First-principles data

bare TiN(100), reaction Mo(cht)(CO)3 → Mo(cht)(CO)2* + CO* (and then CO leaves to the gas; Mo(cht)(CO)3 = tricarbonyl(cycloheptatriene)molybdenum) at a full inhibitor layer of pyridine (bound by pyridine → C5H4N* + ½ H2; 4.5 per nm²), less one molecule per cell,, 1.78 nm² cell | rev-vdW-DF2//r²SCAN+rVV10 (remark: not checked against measurements; a spectator ligand has slipped on or left its metal; an unconfirmed saddle) | ETS − E(separated reactants): 1.48 eV | ΔETS, inhibited minus uninhibited surface, each at its best site: 2.06 eV
amorphous SiO2 surface with an OH density of 4.1 nm⁻², reaction O-H* + Ir(MeCp)(chd) → O-Ir(MeCp)(chd·H)* (Ir(MeCp)(chd) = (1,3-cyclohexadiene)(methylcyclopentadienyl)iridium) at a full inhibitor layer of (dimethylamino)trimethylsilane (bound by SiMe3(NMe2) + H* → SiC3H9* + C2H7N; 2.8 per nm²), less one molecule per cell,, surface cell area 1.45 nm² | r²SCAN+rVV10 (remark: one patch of a glass that a learned potential made; the slab has a lower form) | qB(reacting Ir, TS) from Bader charge analysis: 0.63 e | qB(reacting C, TS) from Bader charge analysis: -0.17 e
amorphous HfO2 surface with an OH density of 6.7 nm⁻², reaction C2H5S* + H2O → EtSH + OH* at a full inhibitor layer of ethanethiol (bound by EtSH + OH* → C2H5S* + H2O; 3.3 per nm²), 1.19 nm² surface unit cell, gas-phase pressure of 10 Pa | transition-state theory on ωB97M-V//r²SCAN+rVV10 (remark: r2SCAN+rVV10 missed its lab check on layers' densities and losses; one patch of a glass that a learned potential made; the reference surface relaxed to a lower form) | Ea,des of the gaseous product at 250 °C (Arrhenius): 0.63 eV | log10(k_des/s⁻¹) of the gaseous product at 250 °C: 11.1